DFT results

Crystal	Symmetry	Case	Functional	Computed energy band gap [eV]
YCo2Ge2	I4/mmm	-	vdW-DF3-opt1	0.00
SrCo$_5$P$_2$	Immm	-	GGA-PBEsol	0.00
ordered SnS$_{1.5}$Te$_{0.5}$	C2/m	two-dimensional structure, 1 layer	HSE03	1.14
Ra2AuO3	Immm	(001) surface, 6.7 Å film	HSE	0.00
SrPt$_2$Ge	P6$_3$/mmc	-	r2SCAN+SOC	0.00
Ba$_2$TiS$_3$Se (010) surface	Immm	12.2 Å film	r²SCAN	0.30
MgVO$_3$	Cmcm	-	HSE	3.84
YAuBi2	P4/nmm	-	HSEsol	0.00